First-principles data

triclinic Br2 I2 O3 W2 [P1]; LDA (remark: doubtful: it includes the strain energy of another functional's geometry); E_mix (ref. W2O3I4 and W2O3Br4, both C2/m) -1.378 meV/atom